{"formula": "RbTiF₅", "sg": "#74", "xc": "r2SCAN, at 0 K, by one route", "P_s [μC/cm2]": 0}
{"formula": "LiMnF₃", "sg": "#7", "xc": "r2SCAN+U, at 0 K, by one route", "P_s [μC/cm2]": 34.9}